Simulation summary

Calculations on rhombohedral NaLi₂As (R3m) (on the lattice of NaLi2P) with M11 yield a calculated smallest direct gap of 4.631 eV. With r2SCAN, we obtain for trigonal CdZn₅S₄Se₂ (P3m1) a static dielectric constant of 9. Calculations on rhombohedral ordered LiCdP₀.₅Sb₀.₅ (R3m) with r2SCAN (remark: without LO-TO splitting) yield a highest zone-center phonon of 305 cm-1. With PET-OMat-S (machine-learned potential), we obtain for tetragonal NbAuAl₂ (P4/mmm) a lowest optical phonon at the zone centre (negative if imaginary) of 96.94 cm⁻¹. Calculations on tetragonal ordered Hf₀.₅Zr₀.₅RuAs (P4̄m2) with WC yield a density of states within about 0.2 eV of the Fermi level of 1.192 states/eV per atom. With PET-OMAD-S (machine-learned potential), we obtain for scheelite-type RbTcO₄ a lowest optical phonon at the zone centre (negative if imaginary) of 46.82 cm⁻¹. With LDA, we obtain for orthorhombic V₅Mo (Cmmm) a calculated band gap of 0.0 eV. Calculations on tetragonal ordered In₀.₇₅Al₀.₂₅As (P4̄m2) with r2SCAN yield a calculated band gap of 0.6 eV. Calculations on zinc-blende AlP (+0.5% biaxial strain in the (110) plane) with HSE06+BSE yield a refractive index at 589 nm with excitons of 3.118. Experiment gives unstrained AlP (zincblende, F-43m) a refractive index of 3 (300 K). Calculations on rhombohedral ordered ZnS₀.₂₅Se₀.₅Te₀.₂₅ (R3m) with PBEsol yield a formation energy of -0.4 eV/atom. Calculations on orthorhombic ordered BaMg₀.₅Cd₁.₅Ge₂ (C222) with HISS yield a calculated band gap of 0.0 eV. With r2SCAN, we obtain for AgAlSeS (I212121) an electron effective mass of 0.21 m_e. With r²SCAN+rVV10, we obtain for tetragonal VCu₃ (I4/mmm) (on the lattice of VNi3) a magnetic moment of 0.5 μB/atom. Calculations on orthorhombic Al₂SnO₅ (Cmcm) (on the lattice of Al2TiO5) with B3LYP yield a calculated band gap of 5.8 eV. With LDA, we obtain for orthorhombic MnNi₅ (Cmmm) (remark: doubtful: it includes the strain energy of another functional's geometry) a formation energy of 0.0 eV/atom. With optB88-vdW, we obtain for tetragonal LaRhGa₆ (P4/mmm) a formation energy of -0.5 eV/atom. With HISS+SOC, we obtain for monoclinic BiSb₃STe₅ (Pm) (remark: doubtful: the gap is so narrow that the bands may be crossed or inverted) a calculated smallest direct gap of 0.113 eV. With r²SCAN+D3(BJ), we obtain for VIr2Zn (P4/mmm) (at 2 GPa) a volume of 13 Å³/atom. With PBEsol, we obtain for orthorhombic Nb₃Ir₂NiZnAl₂ (Amm2) (remark: without LO-TO splitting) a highest zone-center phonon of 343 cm-1. Calculations on tetragonal BaRhIrSn₂ (I4̄m2) with HSE06 yield a density of states within about 0.2 eV of the Fermi level of 0.259 states/eV per atom. Calculations on orthorhombic ScAlTa₂O₈ (Cmmm) with rSCAN (remark: doubtful: it includes the strain energy of another functional's geometry) yield a formation energy of -3.3 eV/atom. With HSE06+D3, we obtain for monoclinic H₂HgF₄ (C2/m) (at 1.5 GPa) a volume of 11 Å³/atom. With r2SCAN, we obtain for rhombohedral ordered Zr₀.₅Hf₀.₅N (R3̄m) a resistivity from phonons at 300 K (in the basal plane) of 17.88 μΩ cm, a resistivity from phonons at 300 K (along c) of 21.73 μΩ cm, an electron-phonon coupling constant λ of 0.884 and an electrons' mean free path at 300 K of 4.242 nm. Calculations on rhombohedral YInSe₂ (R3̄m) with PBEsol (remark: without LO-TO splitting) yield a highest zone-center phonon of 202 cm-1.